First-principles data

isolated neutral F–Al atom pair, lowest-energy state found, with respect to the isolated atoms by scalar-relativistic CCSD(T) (remark: not checked against measurements) => interaction energy (0.8 Å apart) 76.37 eV, interaction energy (0.9 Å apart) 41.39 eV, interaction energy (1 Å apart) 20.18 eV, interaction energy (1.1 Å apart) 7.768 eV, interaction energy (1.2 Å apart) 0.637 eV, interaction energy (1.3 Å apart) -3.354 eV
NH$_2$/NH-terminated amorphous Si$_3$N$_4$ (4.3 NH$_2$/nm², 4.3 NH/nm²), reaction Mo(C6H6)2 → Mo(C6H6)* + C6H6 at a full inhibitor layer of acetic acid (bound by AcOH + NH2* → C2H3O2* + NH3; 4.3 per nm²), 1.16 nm² supercell by r2SCAN+rVV10 (remark: not checked against measurements; a structure isn't fully relaxed; its edge-sharing tetrahedra may be unusually reactive; one patch of a glass that a learned potential made; the slab has a lower form) => reaction energy (from the separated reactants to the separated products) 1.25 eV
the gas-phase reaction Cu(dmap) + H2O → Cu(OH) + Hdmap, dmap: 1-dimethylamino-2-propoxo by ωB97M-V//PBE0-D3(BJ) (remark: not checked against measurements; unsure, as CCSD(T) disagrees) => reaction enthalpy at 298 K 46.2 kJ/mol, Gibbs energy of reaction at 298 K and 1 bar 38 kJ/mol, Gibbs energy of reaction at 500 K and 1 bar 33 kJ/mol, Gibbs energy of reaction at 700 K and 1 bar 29 kJ/mol
clean Si(111) 2×2 surface with Si adatoms, reaction Ge2H6(g) → GeH3* + GeH3* (dissociative adsorption; GeH3 goes to the Si rest atom and GeH3 to the Si adatom) at an adatom and the nearest rest atom (bare Si and bare Si), 1.54 nm² surface cell by transition-state theory on HSE06-D3(BJ)//r2SCAN+rVV10 (remark: r2SCAN+rVV10 missed its lab check on barriers) => log10 of the rate of crossing the barrier in s⁻¹ (from the gas at 1 Torr, per free site, 400 °C) 1.8, log10 of the rate of crossing the barrier in s⁻¹ (from the gas at 1 Torr, per free site, 600 °C) 1.9, log10 of the rate of crossing the barrier in s⁻¹ (from the gas at 1 Torr, per free site, 800 °C) 2.0, log10 of the rate of crossing the barrier in s⁻¹ (from the gas at 1 Torr, per free site, 1000 °C) 2.1, log10 of the rate constant of crossing the barrier in s⁻¹ (from the adsorbed state, 400 °C) 8.1, log10 of the rate constant of crossing the barrier in s⁻¹ (from the adsorbed state, 600 °C) 9.0
an adlayer of CH3C on Si-terminated PtSi(011) (axes b < a < c), 1.58 nm² cell by rev-vdW-DF2 (remark: not checked against measurements; the surface itself rearranges; at best metastable in rev-vdW-DF2; lies above a mixture of thinner and denser layers in rev-vdW-DF2; may be far too high, as forms that rebuild the surface were set aside) => mean formation energy per adsorbate (6.3 per nm², against CH4(g) and H2(g)) 2.50 eV
gaseous VO(OiPr)2⁺, cation of: diisopropoxooxovanadium by ωB97M-V//ωB97X-D3(BJ) => ground-state spin multiplicity 1
amorphous In-Ga-Zn oxide (In:Ga:Zn = 1:1:4), Ga atom (neighbours O at 1.83, 1.85, 1.86 and 1.87 Å; nearest metal Ga at 2.99 Å), defect-free, quenched sample 3 by r2SCAN ΔSCF (remark: not checked against measurements; a learned potential made the glass) => core-level Ga 2p binding-energy shift (relative to its element's mean in the defect-free film) -0.04 eV
the aqueous cleavage of the Si-F bond of SiH(SiH3)2-F (a cluster model of silicon after a halogen's etch) by water, 3 further explicit waters, in pure water, associative path by LC-ωPBE-D3(BJ)/SMD//B3LYP-D4 (remark: this method missed its lab check; in ωB97M-V/SMD it lies below a neighboring minimum, so is no barrier from that side) => Gibbs energy of the first transition state relative to the separated reactants (Si-O forms and 2 H transfers, 25 °C) 57.9 kJ/mol, Gibbs energy of the second transition state relative to the separated reactants (Si-F breaks and 2 H transfers, 25 °C) 62.2 kJ/mol
glassy Ga$_2$O$_3$, Ga atom (neighbours O at 1.82, 1.90, 1.92 and 1.96 Å; H at 1.75 Å; nearest metal Ga at 2.86 Å; 1.75 Å from the defect) at interstitial H (charge 0; as H on metal; nearest metals Ga at 1.8 Å, Ga at 2.2 Å, Ga at 2.6 Å, Ga at 2.8 Å and Ga at 3.4 Å) by HSE06 on r2SCAN geometries (remark: a learned potential made the glass; this method's Ga and In couplings were 30 to 70% too small in two measured radicals; the isotropic part lacks core polarization; this form is never the stable one in HSE06) => isotropic ⁶⁹Ga hyperfine coupling -225 MHz, principal ⁶⁹Ga hyperfine value (smallest in size) -181 MHz, principal ⁶⁹Ga hyperfine value (middle in size) -245 MHz, principal ⁶⁹Ga hyperfine value (largest in size) -249 MHz
clean (111) surface of rhodium, Cl atom (bonded to 3 Rh of the surface) of reacted BCl3 (split into BCl2 (on Rh) and Cl (on Rh)), coverage 1.01 × 10¹⁴ cm⁻² by r2SCAN+rVV10 (remark: other products may be lower) => shortest bond length Cl-Rh (to the surface) 2.41 Å, longest bond length Cl-Rh (to the surface) 2.43 Å, height above the adsorbate-free surface's top heavy atom 1.9 Å
ZnO (wurtzite), Mg content 50% of cation sites, (0001) film, -1% epitaxial strain, one Zn$_{24}$Mg$_{24}$O$_{48}$ SQS supercell by DFT (PBEsol) (remark: the same calculation in r2SCAN+rVV10 missed its lab check) => optical permittivity perpendicular to c 3.74, optical permittivity along c 3.85
Al_Zr substitutional defect in amorphous Ni$_{50}$Zr$_{50}$, unweighted average over sites by PBEsol on r2SCAN geometries (remark: not checked against measurements; a learned potential made the glass; only 2 sites gave a value) => substitution energy (against bulk Al and bulk Zr) -0.62 eV
reaction Co(Cp)* + H* → Co* + CpH* on Si-terminated CoSi2(111) by harmonic transition-state theory on optB88-vdW//rev-vdW-DF2 (remark: the same calculation in rev-vdW-DF2 missed its lab check on barriers; the saddle is only one stage's, and another may be higher; DFT didn't follow the whole path) => log10 of the forward rate constant in s⁻¹ (200 °C, per site at unit coverages) -7.2, log10 of the forward rate constant in s⁻¹ (300 °C, per site at unit coverages) -3.8, log10 of the forward rate constant in s⁻¹ (400 °C, per site at unit coverages) -1.3, log10 of the backward rate constant in s⁻¹ (300 °C, per site at unit coverages) 6.9
amorphous WO3 with 4.1 OH per nm² (a model of tungsten's native oxide), reaction O-H* + Ru(EtCp)2 → O-Ru(EtCp)* + EtCpH (Ru(EtCp)2 = bis(ethylcyclopentadienyl)ruthenium) at a full inhibitor layer of butylphosphonic acid (bound by BuPO3H2 + OH* → PC4H10O3* + H2O; 1.4 per nm²), less one molecule per cell,, 1.46 nm² cell, gas at 10 Pa by transition-state theory on HSE06-D3(BJ)//r2SCAN+rVV10 (remark: not checked against measurements; one patch of a glass that a learned potential made; the separated products may be too high; with estimated vibrations) => Arrhenius activation energy of desorption of the gaseous product (250 °C) 0.73 eV, log10 of the rate constant of desorption of the gaseous product in s⁻¹ (250 °C) 12.6
parallel-plate capacitor of wurtzite-type GaN(0001) with both Ir(111) plates grounded, 8-cation-layer film, fcc Ir electrodes strained to the film's lattice, monodomain, sharp interfaces by r2SCAN+rVV10 (remark: the same calculation in HSE06 missed its lab check; in GaN, electron barriers came out too high and hole barriers too low) => electron barrier (interface that the polarization points away from) 1.09 eV, electron barrier (interface that the polarization points toward) 1.64 eV, hole barrier (interface that the polarization points away from) 1.23 eV, hole barrier (interface that the polarization points toward) 0.67 eV
decomposition of surface-bound CH3CH2C(O)CHCHCHC to surface-bound CH3CH2C(O)CHCCHC and hydrogen adatom on Ru(0001) by r2SCAN+rVV10//rev-vdW-DF2 (remark: the same calculation in rev-vdW-DF2 missed its lab check) => activation barrier from the adsorbed reactant 0.39 eV
elementary step C$_2$H$_6$_ad → 2 CH$_3$_ad on Al-terminated RuAl(100) by harmonic transition-state theory on optB88-vdW//rev-vdW-DF2 (remark: the same calculation in rev-vdW-DF2 missed its lab check on barriers) => log10 of the forward rate constant in s⁻¹ (200 °C) -11.3, log10 of the forward rate constant in s⁻¹ (300 °C) -7.0, log10 of the forward rate constant in s⁻¹ (400 °C) -4.0, log10 of the backward rate constant in s⁻¹ (300 °C, per site at unit coverages) -11.3, log10 of the reaction probability per collision from the gas (300 °C) -18.7
bare TiN(100) versus amorphous SiO2 with 4.1 OH per nm², initial uptake of tricarbonyl(trimethylenemethane)ruthenium after the inhibitor ethanol (100 Pa; a full layer wherever it stays), precursor at 10 Pa by transition-state theory on r2SCAN+rVV10 (no better than guessing on published processes) (remark: this method missed its lab check on sticking probabilities; first steps on ideal surfaces, not a film's selectivity; one patch of a glass that a learned potential made; the reference surface relaxed to a lower form; the slab has a lower form; this approach missed its lab check on selectivity; uptake on TiN(100) may be too low) => log10 of the uptake rate on TiN(100) over that on SiO2 (150 °C) -22.5
N in place of one Si atom 4.5 Å below the Si-terminated IrSi(011) surface, axes b < a < c, N relaxes off the site by rev-vdW-DF2 (remark: this method missed its lab check on pure metals) => substitution energy (N taken from gaseous NH3 minus 3/2 H2, Si returned to solid Si) 5.09 eV
hydrogenated amorphous silicon, with 10% H (modelled as H12Si108), reaction Si-Si + H2 → Si-H + H-Si of one molecule with one Si-Si bond, at one 2.37 Å bond picked for a low transition state, with the attacked Si bonded to 4 Si, and the leaving Si to 4 Si at angles of 84°, 121° and 131° to the bond by PBE0-D3(BJ) on r2SCAN+rVV10 geometries (remark: the same calculation in r2SCAN+rVV10 missed its lab check on reaction energies; a learned potential made the glass; some cells of the glass have a lower form) => reaction energy (from the free gas and the empty glass, negative if favourable) 0.02 eV
borophosphosilicate glass with three B and two P to 14 Si (modelled as Si28B6P4O75), reaction B-O + NH3 → B-NH2 + H-O of one molecule with one B-O bond, at one 1.36 Å bond picked for a low product, with the attacked B bonded to 3 O, and the leaving O to 1 B and 1 Si at an angle of 149° to the bond by r2SCAN+rVV10 (remark: barely checked against measurements; the glass is a bond-switching model; probably about 0.2 eV too low, to judge by coupled cluster on molecules) => transition-state energy (relative to the free gas and the empty glass) 0.59 eV, activation barrier (from the molecule's lowest state beside the bond) 1.55 eV
aqueous reaction of HF with SiF$_3$-OB(OH)$_2$ (a model cluster for borosilicate glass) that breaks the Si–O bond, microsolvated by 3 extra waters, 1 mol/L etchant, associative route by PBE0-D3(BJ)/SMD//B3LYP-D4 (remark: this method missed its lab check) => Gibbs energy of the fourth transition state relative to the separated reactants (Si-O breaks, 25 °C) 15.6 kJ/mol, Gibbs energy of the product complex relative to the separated reactants (25 °C) -4.1 kJ/mol
clean (110) surface of tungsten, surface W atom (bonded to 10 W, and to O of the adsorbate; 0.1 Å above the adsorbate-free surface's top heavy atom; one of 2 alike) beside intact adsorbed tricarbonyl(2,3-dimethylbutadiene)ruthenium, coverage 0.88 × 10¹⁴ cm⁻² by RPBE ΔSCF on r2SCAN+rVV10 geometries (remark: its lab check passed, but had no case like this; at best metastable, as a reacted form is lower) => core-level W 4f7/2 binding energy (from the Fermi level, calibrated to one measured line) 31.35 eV, core-level W 4f7/2 binding-energy shift (relative to the substrate's own line) -0.04 eV
F-terminated α-Al$_2$O$_3$(0001) (15.3 F/nm²), reaction Al* + F* + HCl(g) → AlCl* + HF(g) at a top Al atom (originally bonded to 3 O and 3 F), 1.37 nm² surface cell by ωB97M-V//r2SCAN+rVV10 (remark: not checked against measurements) => reaction energy of the ligand's uptake 1.07 eV